Simulation summary

mBEEF gives BaAl₂S₄ (barium aluminum sulfide) in P4/nbm a calculated band gap of 4.57 eV. Measurements on BaAl2S4 (cubic, Pa-3) find a band gap of 4.1 eV. PBEsol gives the (100) face of UCuSb₂ in P4/nmm (d_slab = 8.6 Å) a surface energy of 1.14 J/m2. r2SCAN predicts that Li on a lattice site in hcp metallic silver in P6₃/mmc (substitution level 1/36) has a substitution energy of -0.46 eV. DD-RSH-CAM predicts that Cd-site Au (site 2 of 3) in ScCd₃InO₆ in R3m (substitution level 1/12) has a calculated gap between filled and empty levels of 1.466 eV, a net spin moment of the cell of 1 μB and a largest spin moment on one atom of 0.369 μB. r2SCAN+D4 predicts that the (101) surface of La2Cu2Ga in P4/mbm (5.2 Å film) (remark: doubtful) has a density of states within about 0.2 eV of the Fermi level of 0.743 states/eV per atom. AM05 predicts that a neutral Ag antisite on the Ca site in Sr₂CaAg₂ in P4/mbm (30-atom simulation cell) has a density of states within about 0.4 eV of the Fermi level of 0.629 states/eV per atom. LDA predicts that ordered TaSe₀.₂₅S₂.₇₅ in Pm has a density of states within about 0.4 eV of the Fermi level of 0.180 states/eV per atom. PBEsol predicts that RbScHgBr6 in P312 has a lowest optical phonon at the zone centre (negative if imaginary) of 23.25 cm⁻¹. DD-r2SCANH predicts that SnSi₆Ge₇ in Cm has a calculated widest gap near the Fermi level of 0.871 eV and a calculated gap between filled and empty levels of 0.871 eV. HSE06 gives the (110) face of BaCuBi in I4₁md (d_slab = 10.0 Å) a calculated band gap of 0.75 eV. PET-OMat-S (machine-learned potential) predicts that a neutral Hf vacancy in Hf2Ti2Al3 in Cmmm (28-atom cell, from the pure elements) has a defect formation energy of 3.36 eV. HSE06 gives BaAl₂Po₄ in I422 a calculated band gap of 1.60 eV. r2SCAN predicts that the (112̄0) face of Ti₃TaGa₂C₂ in P3m1 (d_slab = 7.6 Å) has a mean distance to the nearest neighbour of 2.220 Å, a distance between the film's outermost nuclei of 6.132 Å and a shortest distance between two atoms of 2.006 Å. PBEsol predicts that Si-site Al (site 1 of 3) in Sr₂Pt₃GaSi₄ in C222 (substitution level 1/12) has a substitution energy of -0.12 eV. PBEsol gives Fe-site Mn in CoFe in P6̄m2 (substitution level 1/18) (remark: doubtful: it relaxed to a cell whose proportions differ from the given one's by over 8%) a substitution energy of -0.84 eV. r2SCAN gives B-site Mn in zinc blende boron monophosphide (substitution level 1/27) a substitution energy of 3.12 eV.